the Σ3 (55-1)/(117)[1-10] asymmetric tilt grain boundary in fcc Cu, pulled along its normal at 0 K with the lateral lattice held, 53-site bicrystal 2.5 Å across at its narrowest with boundaries 13 Å apart, 450 eV cutoff, strain counted from the clean bicrystal's length, tension positive | r²SCAN (remark: not fully relaxed) | σ_nn(ε = 15%): 9.5 GPa | σ_nn(ε = 18%): 8.0 GPa